First-principles data

We ran DD-PBE0 on HSE06 geometries on a calcium dopant on an indium site in cubic In2O3 (charge 0, spin 1/2, on the In site with 6 O at a mean 2.18 Å, about C1 symmetry, nucleus: Ca with 6 O at 2.27 to 2.42 Å, part of the defect, 2.42 Å from the atom with the most spin) (remark: a lower, rearranged state exists; the isotropic part lacks core polarization) and found that its isotropic ⁴³Ca hyperfine coupling a is 1.82 MHz and its axial ⁴³Ca hyperfine coupling b (A∥ = a + 2b) is -0.27 MHz.